DFT results

[transition-state theory on ωB97M-V//r2SCAN+rVV10] hydroxylated anatase TiO2(001), with 4.7 terminal OH per nm², reaction OH* + MeOH → OMe* + H2O (surface group's replacement), 1.28 nm² cell (remark: not checked against measurements; the products lie above the transition state): log10 of the rate constant of crossing the barrier in s⁻¹ (from the adsorbed state, 400 °C) = 10.1
[transition-state theory on RPBE//r2SCAN+rVV10] (110)-oriented germanium in which every top surface atom carries one H atom, etch step (*Ge)(*GeH)GeCl2 → the surface without it + GeCl2(g) (GeCl2 leaving; once the site has reacted with 1 HCl), 1.36 nm² cell (remark: r2SCAN+rVV10 missed its lab check on barriers): log10 of the rate constant of crossing the barrier in s⁻¹ (25 °C) = 5.9, log10 of the rate constant of crossing the barrier in s⁻¹ (250 °C) = 9.5, log10 of the rate constant of crossing the barrier in s⁻¹ (600 °C) = 11.4
[transition-state theory on HSE06-D3(BJ)//r2SCAN+rVV10] bare monoclinic HfO2(-111), reaction SiCl3* → SiCl2* + Cl* (further dissociation; following Si2Cl6 → SiCl3* + SiCl3*; the grafted Si is bonded to one O of the surface; SiCl3 = trichlorosilyl), 1.31 nm² cell (remark: not checked against measurements): log10 of the rate constant of crossing the barrier in s⁻¹ (100 °C) = 1.3, log10 of the rate constant of crossing the barrier in s⁻¹ (200 °C) = 3.6, log10 of the rate constant of crossing the barrier in s⁻¹ (300 °C) = 5.0, log10 of the rate constant of crossing the barrier in s⁻¹ (400 °C) = 6.1
[transition-state theory on HSE06-D3(BJ)//r2SCAN+rVV10 with a ωB97M-V cluster correction] β-Si3N4(0001) with 6.0 × 10¹⁴ NH2/cm² and 6.0 × 10¹⁴ NH/cm², etch step (*N)2(*NH)Sn(NH2) + HCl(g) → (*N)2(*NH)SnCl + NH3(g) (HCl replacing NH2; Sn in place of the reacting Si atom), 1.50 nm² cell (remark: r2SCAN+rVV10 missed its lab check on barriers; a higher saddle may lie on the way; the saddle covers only a later part of the step): log10 of the rate constant of crossing the barrier in s⁻¹ (from the start of the path, 25 °C) = 8.7, log10 of the rate constant of crossing the barrier in s⁻¹ (from the start of the path, 250 °C) = 10.6, log10 of the rate constant of crossing the barrier in s⁻¹ (from the start of the path, 600 °C) = 11.7